hexagonal Ti5Si3, neutral silicon vacancy defect, calculated in a cell of 32 atoms; r2SCAN; N(E) within ~0.4 eV of E_F 0.757 states/eV per atom
monoclinic SnGeSSe [P21/m]; rev-vdW-DF2 (remark: without LO-TO splitting); highest phonon wavenumber at q = 0 (without LO–TO splitting) 268 cm^-1
orthorhombic B3N2P(100) slab [Imm2], 5.5 Å thick film; LDA; computed direct band gap 1.716 eV
orthorhombic TaNbP2(010) slab [Imm2], 8.4 Å thick film; PBE; average nearest-neighbour interatomic distance 2.474 Å; slab thickness between the outermost nuclei 6.726 Å; minimum interatomic distance 2.384 Å
trigonal TlInN2 [P3m1], neutral nitrogen interstitial, calculated in a cell of 32 atoms; PBEsol (remark: doubtful: the moment doesn't fit the electron count, so bands are partly filled on this k-mesh); total magnetic moment per cell 1.725 μ_B; largest on-site spin moment 0.325 μ_B
monoclinic HfTi2VO8 [Cm]; PBE; E_f -3.0 eV atom⁻¹
GeBiSb3Te7 [P3m1], neutral Te vacancy (site 4 of 7), 36-atom cell; rev-vdW-DF2; mean radial displacement of the defect's first coordination shell (positive outward) -0.071 Å; largest displacement magnitude among host-lattice atoms 0.411 Å
monoclinic MgZnO2 [C2/m]; r2SCAN; mean atomic volume 10 Å³ per atom
monoclinic NaScZn4N4(100) slab [P2/m], 17.3 Å thick film; PBEsol; γ_surf 0.8 J m⁻²
trigonal SiSn [P3m1], neutral tin interstitial, Si-rich case, periodic cell with 36 atoms; PBE (remark: doubtful); formation enthalpy 2.1 eV
CuAu-ordered Ga2SbAs; PBEsol; lattice parameter along the a axis 4.178 Å; unit cell dimension c 5.901 Å
rhombohedral InGaAl2O6 [R3], neutral aluminum antisite on the indium site, 40 atoms per supercell, pure elements as reference; PET-MAD-S 1.6 (machine-learned potential); formation enthalpy -3.4 eV